Simulation summary

Within HSE06 on r2SCAN geometries, an O atom (bonded to 2 In and 2 Zn; 3.55 Å from the defect) at interstitial H (charge -1; as a hydroxyl; nearest metals Zn at 2.6 Å, In at 2.6 Å, In at 2.7 Å, Ga at 3.0 Å and In at 3.4 Å) in a-InGaZnO₄ (cooling rate 270 K/ps) (remark: such values missed their lab check; a learned potential made the glass; metals trap two of the electrons, and in HSE06 such forms are almost never as stable as charge +1) is found to have a ¹⁷O quadrupole coupling constant (C_Q) of 3.15 MHz.

An O atom (bonded to 2 In and 1 Ga at 1.84 to 2.14 Å) in a-In–Ga–Zn–O with cation ratio In:Ga:Zn = 1:1:2 (pristine, quenched model 3) was studied in HSE06 on r2SCAN geometries (remark: such values missed their lab check; a learned potential made the glass), where its ¹⁷O quadrupole coupling constant (C_Q) equals 5.71 MHz.

An O atom (bonded to 4 In; 2.95 Å from the defect) at an O vacancy (charge +2; the missing O was bonded to 4 In; nearest metals In at 2.0 Å, In at 2.4 Å, In at 2.5 Å, In at 2.7 Å and In at 3.2 Å) in amorphous form of In₂O₃ was studied in LAK on r2SCAN geometries (remark: such values missed their lab check; a learned potential made the glass; includes a lasting rearrangement of the glass), where its ¹⁷O quadrupole coupling constant (C_Q) equals -1.79 MHz.

An O atom (bonded to 1 Ga and 3 Zn at 1.87 to 2.13 Å) in a-In–Ga–Zn–O with cation ratio In:Ga:Zn = 1:3:6 (pristine, quenched model 4) was studied in LAK on r2SCAN geometries (remark: such values missed their lab check; a learned potential made the glass), where its ¹⁷O quadrupole coupling constant (C_Q) equals -0.60 MHz.